1. La3TaO7 in Pnma, temperature: 300: DFT (r2SCAN) κ_L along c at room temperature (r2SCAN-BTE) 1.43 W/m·K